Computed values

| compound | symmetry | case | method | result |
|---|---|---|---|---|
| GaAl3O6 | R3 | - | PBEsol | lowest optical phonon frequency at Γ (imaginary shown as negative) 213.6 cm⁻¹; mean electronic dielectric constant ε∞ 3.519; mean long-wavelength refractive index 1.876; ne − no -0.017 |
| LuGaAl2O6 | R3 | +2.4% biaxial strain in the (10-10) plane, other dimensions held | PBE+D3 | calculated E_gap 3.12 eV |